{"compound": "low-density a-InGaZnO4 model with ρ = 4.75 g·cm⁻³", "system": "O atom (bonded to 2 In and 1 Zn; 2.66 Å from the defect) at an O vacancy holding one H (charge -1; as H on metal; the missing O was bonded to 3 In; nearest metals In at 2.0 Å, In at 2.2 Å, In at 2.3 Å, Ga at 3.2 Å and Zn at 3.6 Å)", "method": "LAK on r2SCAN geometries", "remark": "such values missed their lab check; a learned potential made the glass; it may ionize in a larger cell; metals trap two of the electrons, and in HSE06 such forms are almost never as stable as charge +1", "nuclear quadrupole coupling constant C_Q of ¹⁷O [MHz]": 4.08}